Computed values

At the r2SCAN+rVV10 level, the reaction O-H* + ZrCl4 → O-ZrCl3* + HCl at a full inhibitor layer of butanethiol (bound by BuSH + OH* → C4H9S* + H2O; 3.3 per nm²), less one molecule per cell, on a-HfO2 with a surface OH coverage of 6.7 per nm² (surface cell area 1.19 nm²) (remark: not checked against measurements; one patch of a glass that a learned potential made) shows a reaction energy from the separated reactants to the adsorbed products of -0.73 eV.